Q: What does BLYP give for the Hᵢ[0] defect in Ir₂Rh₉Pt (P4/mmm, no. 123) (48-atom cell) (remark: doubtful: the result may have an error that comes from the set-up or the analysis)?
A: The near-Fermi-level density of states (DOS, window half-width ≈ 0.4 eV) is 1.320 states/eV per atom.

Task: estimate the optPBE-vdW result for SrYMg₄Pt₂ (Pm, no. 6).
Answer: near-Fermi-level density of states (DOS, window half-width ≈ 0.4 eV) 0.558 states/eV per atom

Task: estimate the HSE06 result for the Va_N[0] defect (site 1 of 2) in Nb₈CN₃ (P-3m1, no. 164) (48-atom cell).
Answer: near-Fermi-level density of states (DOS, window half-width ≈ 0.4 eV) 0.412 states/eV per atom

Q: What does PBEsol give for the Mn_Cr defect in CrTaC₂ (R-3m, no. 166) (25% Mn)?
A: The near-Fermi-level density of states (DOS, window half-width ≈ 0.4 eV) is 0.512 states/eV per atom, the spin polarization ratio near the Fermi energy is 21.94 %, the net spin magnetisation per cell is 6.658 μB and the maximum local spin moment is 1.880 μB.

Q: What does BEEF-vdW give for ZrNiCuAl (P-6m2, no. 187)?
A: The near-Fermi-level density of states (DOS, window half-width ≈ 0.4 eV) is 0.608 states/eV per atom.

Q: What does HSE12s give for Mg₃La₄Y (P4/mmm, no. 123)?
A: The near-Fermi-level density of states (DOS, window half-width ≈ 0.4 eV) is 1.026 states/eV per atom.

Q: What does r2SCAN+SOC give for the Ag_Sn[0] defect (5-fold site) in Ba₂Ag₄Sn₃Bi (P-4m2, no. 115) (30-atom cell)?
A: The near-Fermi-level density of states (DOS, window half-width ≈ 0.4 eV) is 0.423 states/eV per atom.

Q: What does SOGGA give for the Va_N[0] defect in Sr₆AuN (C2/m, no. 12) (32-atom cell)?
A: The near-Fermi-level density of states (DOS, window half-width ≈ 0.4 eV) is 0.828 states/eV per atom.